Calculated properties

Q: What does LDA give for perovskite-type CaTiO₃ in which hafnium replaces 4 of the titanium atoms in 8 formula units (single quasirandom configuration, fully relaxed at zero pressure) (remark: not checked against measurements)?
A: The formation energy relative to 0.5 perovskite CaTiO₃ + 0.5 perovskite CaHfO₃ is 83.8 meV per formula unit.